Calculated properties

Within DFT-r2SCAN, Li2MgZnAs2 (P-4m2) is found to have a cell volume per atom of 18.3 Å³ per atom.

Within DFT-r2SCAN, Ba6LaY(BO3)6 (R-3) is found to have a shear modulus of 35 GPa and an E of 89 GPa.

Within DFT-PBEsol, KNb3O6F3 (C2) is found to have a formation energy per atom of -2.83 eV per atom.

The (110) face of Cu6Zn6Ge (I4/mmm) was studied in DFT-r2SCAN, where its surface formation energy equals 1.06 J/m^2.

Ag2SiTe3 (Cmc21) was studied in DFT-HSE06, where its computed direct band gap equals 1.36 eV.

Within DFT-r2SCAN, YMgIn3SnN6 (P3) is found to have a magnetic moment per atom of 0.00 μB per atom.

Cs3CuO3 (P-1) was studied in r²SCAN+U, where its cell volume per atom equals 22.8 Å³ per atom.

BaBeSi (P63/mmc) was studied in DFT-r2SCAN, where its theoretical density equals 3.96 g/cm³, its energy relative to competing phases equals 129 meV per atom, its atomisation energy per atom equals 3.73 eV per atom and its N(EF) equals 0.33 per eV per atom.

Within DFT-HSE06, InGeSe3 (P-31m) is found to have a computed bandgap of 1.23 eV.

Within DFT-r2SCAN, PbMnVO5 (Pbam) is found to have a shear modulus of 47 GPa and an E of 124 GPa.

LaHfO2N (Pnma) was studied in DFT-r2SCAN, where its r2SCAN-calculated ε_inf equals 6.02.

CaHfZrN3 (P3m1) was studied in DFT-r2SCAN, where its magnetic moment per atom equals 0.00 μB per atom.

Y3Se4 (Cmmm) (spin-orbit: if heavy) was studied in DFT-r2SCAN, where its r2SCAN resistivity of a square wire of width 8 nm at 300 K, including any spin-orbit correction equals 56.7 μΩ cm.

Within Boltzmann equation in r²SCAN+U, MnFe3O5 (Cmcm) is found to have an off-diagonal share of the phonon thermal conductivity at 300 K in an r2SCAN+U BTE calculation of 12.00 % and an average phonon linewidth-to-frequency ratio at 300 K from the Boltzmann transport equation with r2SCAN+U of 3.30 %.

Zr2Mo2GeC3 (P63/mmc) was studied in DFT-r2SCAN, where its formation energy per atom equals -0.55 eV per atom.

Within DFT-r2SCAN, MgCdSb2 (P212121) is found to have a formation energy per atom of -0.24 eV per atom.